Within HSE06, Au3VTe4 (gold vanadium telluride) (space group No. 215) is found to have a theoretical E_g^dir of 1.256 eV and a harmonic mean of the directional hole effective masses of 0.300 m_e.
Within HSE06, S3TeZn4 (space group No. 160) (uniaxial [0001] strain of -4.5%) is found to have a theoretical E_g^dir of 1.431 eV, an energy relative to the unstrained structure of 15.24 meV atom⁻¹ and an axial stress under uniaxial loading (tensile positive) of -4.823 GPa.
Within N12-SX, MgTlAs (magnesium thallium arsenide) (space group No. 129) (at the lattice parameters of MgTlSb) is found to have a theoretical E_g^dir of 0.216 eV.
BeZn2Se3 (space group P3m1) (on the lattice of BeZn2S3) was studied in r²SCAN, where its theoretical E_g^dir equals 3.238 eV.
Within PBEsol, Li3PS4 (space group I-42m) (on the lattice of Li3PSe4) is found to have a theoretical E_g^dir of 2.767 eV.
Within rVV10, BiGaTe3 (space group Cmc21) is found to have a theoretical E_g^dir of 0.813 eV.
Y2ScInN4 (yttrium scandium indium nitride) (space group No. 139) (pressure: 9 GPa) was studied in r²SCAN, where its theoretical E_g^dir equals 1.231 eV.
Within LDA, Ba2FN (space group No. 166) (pressure: 6 GPa) is found to have a theoretical E_g^dir of 0.486 eV.